DFT results

amorphous Zr18.2Pb9.1Ti9.1O63.6 | r2SCAN+rVV10 (remark: a learned potential made the glass) | harmonic heat capacity at 100 K 0.168 kJ/(kg K) | harmonic heat capacity at 150 K 0.249 kJ/(kg K) | harmonic heat capacity at 200 K 0.310 kJ/(kg K) | harmonic heat capacity at 250 K 0.355 kJ/(kg K) | harmonic heat capacity at 300 K 0.387 kJ/(kg K) | harmonic heat capacity at 400 K 0.428 kJ/(kg K)
amorphous FeCoB (atomic ratio Fe:Co:B = 69:14:17) | r²SCAN (remark: a learned potential made the glass) | harmonic heat capacity at 100 K 0.233 kJ/(kg K) | harmonic heat capacity at 150 K 0.330 kJ/(kg K) | harmonic heat capacity at 200 K 0.387 kJ/(kg K) | harmonic heat capacity at 250 K 0.422 kJ/(kg K) | harmonic heat capacity at 300 K 0.445 kJ/(kg K) | harmonic heat capacity at 400 K 0.471 kJ/(kg K)
amorphous Si–La–O–N (32.2 at.% Si, 4 at.% La, 50.4 at.% O and 13.4 at.% N) | r2SCAN+rVV10 (remark: a learned potential made the glass) | harmonic heat capacity at 500 K 0.806 kJ/(kg K) | harmonic heat capacity at 600 K 0.858 kJ/(kg K)
amorphous Si18.5La13.1Al4.7O63.7 | r2SCAN+rVV10 (remark: a learned potential made the glass) | harmonic heat capacity at 500 K 0.599 kJ/(kg K) | harmonic heat capacity at 600 K 0.629 kJ/(kg K)
amorphous SiOH (atomic ratio Si:O:H = 85:9:6, mass density 2.171 g cm⁻³) | r2SCAN+rVV10 (remark: a learned potential made the glass) | harmonic heat capacity at 500 K 0.873 kJ/(kg K) | harmonic heat capacity at 600 K 0.900 kJ/(kg K)
amorphous Sn15.1In8.5Zn8.5Al6.6O61.3 | r2SCAN+rVV10 (remark: a learned potential made the glass) | harmonic heat capacity at 100 K 0.176 kJ/(kg K) | harmonic heat capacity at 150 K 0.262 kJ/(kg K) | harmonic heat capacity at 200 K 0.330 kJ/(kg K) | harmonic heat capacity at 250 K 0.381 kJ/(kg K) | harmonic heat capacity at 300 K 0.419 kJ/(kg K) | harmonic heat capacity at 400 K 0.468 kJ/(kg K)
amorphous Ti17.2Hf11.3Al5.8O65.7 | r2SCAN+rVV10 (remark: a learned potential made the glass) | harmonic heat capacity at 500 K 0.541 kJ/(kg K) | harmonic heat capacity at 600 K 0.562 kJ/(kg K)
amorphous GeAsSe (atomic ratio Ge:As:Se = 7:15:78) | r2SCAN+rVV10 (remark: a learned potential made the glass) | harmonic heat capacity at 500 K 0.314 kJ/(kg K) | harmonic heat capacity at 600 K 0.316 kJ/(kg K)
amorphous CaAl (atomic ratio Ca:Al = 55:45) | r²SCAN (remark: a learned potential made the glass) | harmonic heat capacity at 500 K 0.714 kJ/(kg K) | harmonic heat capacity at 600 K 0.719 kJ/(kg K)
amorphous Sn26Si7.3O66.7 | r2SCAN+rVV10 (remark: a learned potential made the glass) | harmonic heat capacity at 500 K 0.496 kJ/(kg K) | harmonic heat capacity at 600 K 0.516 kJ/(kg K)
amorphous GeAsTe (atomic ratio Ge:As:Te = 11:30:59) | r2SCAN+rVV10 (remark: a learned potential made the glass) | harmonic heat capacity at 500 K 0.233 kJ/(kg K) | harmonic heat capacity at 600 K 0.234 kJ/(kg K)
amorphous CoZr (atomic ratio Co:Zr = 88:12) | r²SCAN (remark: a learned potential made the glass) | harmonic heat capacity at 100 K 0.230 kJ/(kg K) | harmonic heat capacity at 150 K 0.303 kJ/(kg K) | harmonic heat capacity at 200 K 0.339 kJ/(kg K) | harmonic heat capacity at 250 K 0.358 kJ/(kg K) | harmonic heat capacity at 300 K 0.369 kJ/(kg K) | harmonic heat capacity at 400 K 0.381 kJ/(kg K)
amorphous CaTiLa (atomic ratio Ca:Ti:La = 64:26:10) | r²SCAN (remark: a learned potential made the glass; the alloy has partly unmixed) | harmonic heat capacity at 500 K 0.473 kJ/(kg K) | harmonic heat capacity at 600 K 0.475 kJ/(kg K)
amorphous BC:H (10 at.% B, 64 at.% C and 26 at.% H, mass density 2.076 g cm⁻³) | r2SCAN+rVV10 (remark: a learned potential made the glass) | harmonic heat capacity at 100 K 0.170 kJ/(kg K) | harmonic heat capacity at 150 K 0.339 kJ/(kg K) | harmonic heat capacity at 200 K 0.526 kJ/(kg K) | harmonic heat capacity at 250 K 0.720 kJ/(kg K) | harmonic heat capacity at 300 K 0.911 kJ/(kg K) | harmonic heat capacity at 400 K 1.26 kJ/(kg K)
amorphous Si–Mg–O–N (27.3 at.% Si, 16.7 at.% Mg, 25.2 at.% O and 30.8 at.% N) | r2SCAN+rVV10 (remark: a learned potential made the glass) | harmonic heat capacity at 100 K 0.227 kJ/(kg K) | harmonic heat capacity at 150 K 0.396 kJ/(kg K) | harmonic heat capacity at 200 K 0.543 kJ/(kg K) | harmonic heat capacity at 250 K 0.665 kJ/(kg K) | harmonic heat capacity at 300 K 0.765 kJ/(kg K) | harmonic heat capacity at 400 K 0.909 kJ/(kg K)
amorphous SiCN:H (8 at.% Si, 63 at.% C, 7 at.% N and 22 at.% H, mass density 1.987 g cm⁻³) | r2SCAN+rVV10 (remark: a learned potential made the glass) | harmonic heat capacity at 500 K 1.35 kJ/(kg K) | harmonic heat capacity at 600 K 1.51 kJ/(kg K)
amorphous GeSeS (atomic ratio Ge:Se:S = 40:26:34) | r2SCAN+rVV10 (remark: a learned potential made the glass) | harmonic heat capacity at 100 K 0.247 kJ/(kg K) | harmonic heat capacity at 150 K 0.310 kJ/(kg K) | harmonic heat capacity at 200 K 0.345 kJ/(kg K) | harmonic heat capacity at 250 K 0.366 kJ/(kg K) | harmonic heat capacity at 300 K 0.379 kJ/(kg K) | harmonic heat capacity at 400 K 0.393 kJ/(kg K)
amorphous Sn24.7Si8.7O66.7 | r2SCAN+rVV10 (remark: a learned potential made the glass) | harmonic heat capacity at 100 K 0.170 kJ/(kg K) | harmonic heat capacity at 150 K 0.255 kJ/(kg K) | harmonic heat capacity at 200 K 0.323 kJ/(kg K) | harmonic heat capacity at 250 K 0.377 kJ/(kg K) | harmonic heat capacity at 300 K 0.418 kJ/(kg K) | harmonic heat capacity at 400 K 0.473 kJ/(kg K)
amorphous Ga15.5In11.7Ge5.7Sn4.9O62.1 | r2SCAN+rVV10 (remark: a learned potential made the glass) | harmonic heat capacity at 100 K 0.180 kJ/(kg K) | harmonic heat capacity at 150 K 0.267 kJ/(kg K) | harmonic heat capacity at 200 K 0.335 kJ/(kg K) | harmonic heat capacity at 250 K 0.386 kJ/(kg K) | harmonic heat capacity at 300 K 0.424 kJ/(kg K) | harmonic heat capacity at 400 K 0.473 kJ/(kg K)
amorphous Hf81Si10Zr9 oxide | r2SCAN+rVV10 (remark: a learned potential made the glass) | harmonic heat capacity at 100 K 0.122 kJ/(kg K) | harmonic heat capacity at 150 K 0.183 kJ/(kg K) | harmonic heat capacity at 200 K 0.231 kJ/(kg K) | harmonic heat capacity at 250 K 0.268 kJ/(kg K) | harmonic heat capacity at 300 K 0.295 kJ/(kg K) | harmonic heat capacity at 400 K 0.331 kJ/(kg K)
amorphous MoWNiCo (atomic ratio Mo:W:Ni:Co = 52:25:14:9) | r²SCAN (remark: a learned potential made the glass; some cells are partly ordered) | harmonic heat capacity at 500 K 0.222 kJ/(kg K) | harmonic heat capacity at 600 K 0.223 kJ/(kg K)
amorphous ZrCa (atomic ratio Zr:Ca = 54:46) | r²SCAN (remark: a learned potential made the glass; the alloy has partly unmixed) | harmonic heat capacity at 500 K 0.364 kJ/(kg K) | harmonic heat capacity at 600 K 0.365 kJ/(kg K)
amorphous Ta65Ni35 | r²SCAN (remark: a learned potential made the glass) | harmonic heat capacity at 500 K 0.177 kJ/(kg K) | harmonic heat capacity at 600 K 0.178 kJ/(kg K)
amorphous Mg14.1Si12.1B10.9Al3.2O59.6 | r2SCAN+rVV10 (remark: a learned potential made the glass) | harmonic heat capacity at 500 K 1.07 kJ/(kg K) | harmonic heat capacity at 600 K 1.14 kJ/(kg K)